DFT results

1. dissociation of adsorbed SiClI2 into adsorbed SiI2 and Cl on the Co/Si-terminated CoSi2(110) surface: harmonic transition-state theory on RPBE//rev-vdW-DF2 (remark: an adsorbate has partly split) log10 of the backward rate constant in site⁻¹ s⁻¹ at 300 °C and unit coverages 10.3